| crystal | symmetry | case | theory | remark | result |
|---|---|---|---|---|---|
| Ca<sub>3</sub>F<sub>7</sub> | C2/m, No. 12 | - | r2SCAN | - | rms displacement along one axis at 0 K (Ca) 0.049 Å; rms displacement along one axis at 0 K (F) 0.065 Å |
| non-crystalline Al<sub>0.5</sub>N<sub>0.5</sub> | - | Ir<sub>Al</sub> defect | HSE06 | this method missed its lab check in oxides; a learned potential made the glass | standard deviation over sites of the vertical level above valence band (charge -2 to -1) 0.52 eV |
| TmCr4Al8 | I4/mmm | - | r2SCAN | - | Neel temperature without 4f moments 1690 K; fastest magnon speed 130 km/s |
| RhIrTaO<sub>6</sub> | P4<sub>2</sub>nm, No. 102 | - | r2SCAN | - | field gradient's asymmetry (Rh) 0.26; field gradient Vzz (Ir) -16.3 ×10²¹ V/m²; field gradient's asymmetry (Ir) 0.99; quadrupole coupling size (Ir) 322 MHz; highest NQR line (Ir) 185 MHz |
| YCuTe<sub>2</sub> | P3m1, No. 156 | Zr<sub>Y</sub> defect | HSE06 | - | transition level above valence band (+1/0) 0.56 eV; transition level below conduction band (+1/0) 0.56 eV |
| Ba<sub>3</sub>Hf<sub>2</sub>O<sub>7</sub> | I4/mmm, No. 139 | H<sub>i</sub> defect, in the growth environment that most promotes this defect | r2SCAN with HSE06 band edges | - | formation energy with Fermi level in mid gap 0.84 eV |
| Zr2Mn2C3 | C2/m | - | r2SCAN with spin–orbit coupling | - | orbital moments (spins along [0.47 0 1], Mn) 0.011 μB; orbital moments (spins along b, Mn) 0.009 μB |
| Sr<sub>2</sub>Ir<sub>2</sub>Si<sub>2</sub>B | C2/m, No. 12 | - | r2SCAN | - | quadrupole coupling size (Ir) 127 MHz; highest NQR line (Ir) 63.8 MHz |
| ZnGaAlTe<sub>3</sub>Se | P1, No. 1 | - | r2SCAN+rVV10 and r2SCAN | - | hole polaron mass 0.56 m_e |
| zinc blende BAs | - | C<sub>As</sub>-Be<sub>B</sub> | r2SCAN | - | transition level above valence band (-1/-2) 0.34 eV |
| Ag<sub>2</sub>NiCr<sub>2</sub>S<sub>6</sub> | C2/m, No. 12 | - | r2SCAN | - | Neel temperature 127 K |
| Ba<sub>6</sub>Te<sub>3</sub>SeS<sub>2</sub> | C2/m, No. 12 | Te<sub>S</sub> defect, in the growth environment that most promotes this defect | r2SCAN+rVV10 with HSE06 band edges | - | formation energy with Fermi level at valence band top (charge 0) 0.07 eV |
| C<sub>16</sub>H<sub>11</sub>N<sub>3</sub>PtS<sub>4</sub> | P-1, No. 2 | - | r2SCAN+rVV10 | - | mean Bader charge (H) 0.08 e |
| Ni<sub>12</sub>CuAl<sub>3</sub> | P4/mmm, No. 123 | - | r2SCAN with spin–orbit coupling | - | magnetic anisotropy constant 0.0074 MJ/m³; magnetic anisotropy energy 0.0007 meV per magnetic atom |
| ordered Mg<sub>0.25</sub>Zn<sub>0.75</sub>O | Pmn2<sub>1</sub>, No. 31 | Cr<sub>Mg</sub> defect | r2SCAN with HSE06 band edges | further charges may be stable | unpaired electrons (charge +3) 1 |
| Sc3Pt2AuIn3 | P-62m | 197Au Mössbauer spectrum | r2SCAN | - | quadrupole splitting (Au) 2.44 mm/s; field gradient Vzz (Au) 23.0 ×10²¹ V/m²; field gradient's asymmetry (Au) 0.00 |